Calculated properties

Crystal	Symmetry	Case	Functional	Remark	Result
Co₄PdSc₅	P4/mmm	-	PBEsol	-	E_f -0.47 eV/atom
GaAlSe3	C2/m	-	vdW-DF-C09	-	average electron effective mass 0.18 mₑ
CaLa2Se4	P2/m	Bi substituting for Ca, 1 in 4	r2SCAN	-	substitution energy 5.11 eV
IrRh5Sn8	P-1	-	SevenNet-0 (machine-learned potential)	-	G_VRH 30.26 GPa; VRH-averaged elastic modulus E 83.72 GPa; maximum phonon frequency at Γ (simulation cell) 194.5 cm^-1; ΔE_mix vs. C2/m Rh₃Sn₄ and C2/m Ir₃Sn₄ -3.399 meV atom⁻¹; ν_VRH 0.383; longitudinal wave speed cL in a polycrystal 4.071 km/s
As₃SbTe₆	P2₁/m	P dopant on an As site (site 1 of 3), site fraction 1/12	HSE06+D3(BJ)	-	calculated largest energy gap near the Fermi level 0.628 eV; calculated ε(lowest unoccupied) − ε(highest occupied) 0.628 eV
TcF2Cl2	Cmmm	-	r2SCAN+rVV10	-	density of states within about 0.4 eV of the Fermi energy 0.839 states/eV per atom
AgLaPb (112̄0)	P6₃mc	4.9 Å thick	SOGGA	doubtful: it includes the strain energy of another functional's geometry	surface energy σ 1.03 J/m²
ScAlO3 perovskite	Pnma	Ge substituting for Al, 25% Ge	HSE06	-	length of lattice vector a 5.268 angstrom; lattice constant b 7.412 angstrom; unit cell dimension c 4.968 angstrom; mean distance between the dopant and its 6 nearest neighbours 2.039 angstrom; change in average atomic volume 4.870 %
BiPd₂ (101̄0)	P6̄2m	6.7 Å thick	PET-MAD-S 1.6 (machine-learned potential)	-	surface energy σ 0.90 J/m²
Cu₂S₄SiSr (100)	I4̄2m	12.3 Å thick	PET-OMat-S (machine-learned potential)	-	surface energy σ 0.32 J/m²
GeHfSi₂TiV	Pmmn	-	TM	doubtful: the cell and its end members may not have kept one structure	ΔE_mix vs. Cmmm Ti₂VSi₂Ge and Cmmm Hf₂VSi₂Ge 9.488 meV atom⁻¹
Co₅MoTi₆	Cmmm	-	PBEsol	-	E_f -0.39 eV/atom